{"compound": "ordered VGe0.5Sn0.5", "space_group": "No. 156", "method": "r²SCAN", "average volume per atom [A^3/atom]": 19}
{"compound": "ordered Si1.5Ge1.5N4", "space_group": "No. 146", "system": "ε_[0001] = +4.5%, uniaxial", "method": "r²SCAN", "remark": "doubtful", "hole conductivity effective mass (directional harmonic mean) [m0]": 1.335}
{"compound": "FeCoGa2", "space_group": "No. 123", "method": "GGA-PBEsol", "unit-cell edge length a [angstrom]": 2.845, "cell length c [angstrom]": 5.690, "calculated density [g cm⁻³]": 9.166, "average nearest-neighbour interatomic distance [angstrom]": 2.462, "shortest center-to-vertex distance in the Fe coordination polyhedron [angstrom]": 2.461, "maximum first-shell Fe–neighbour separation r_max [angstrom]": 2.461}
{"compound": "ScAlN2", "space_group": "R-3m", "method": "GGA-PBEsol", "unit-cell edge length a [angstrom]": 3.033, "cell length c [angstrom]": 14.70, "calculated density [g cm⁻³]": 4.253, "average nearest-neighbour interatomic distance [angstrom]": 2.111}
{"compound": "MoSiC2", "space_group": "P63mc", "method": "GGA-PBE", "remark": "doubtful: it includes the strain energy of another functional's geometry", "ΔH_f [eV per atom]": 0.3}
{"compound": "LaBi", "space_group": "Fm-3m", "method": "r²SCAN", "average volume per atom [A^3/atom]": 37}
{"compound": "SrAl2HfO6", "space_group": "R32", "method": "GGA-PBEsol", "conduction-band effective mass [m0]": 0.65}
{"compound": "tetragonal germanium dioxide", "system": "+4.5% shear, axes [110] and [001]", "method": "GW (G₀W₀@PBEsol)", "calculated minimum direct band gap [eV]": 3.078, "lab value": "unstrained GeO2 (rutile, P42/mnm): optical gap = 5.35 eV (direct-allowed transition)"}